Calculated properties

DFT (r2SCAN) predicts that chalcopyrite ZnSiAs$_2$ has a formation energy per atom of -0.28 eV/atom. Experimentally, ZnSiAs2 (I-42d) has a formation enthalpy of -92.9 kJ/mol.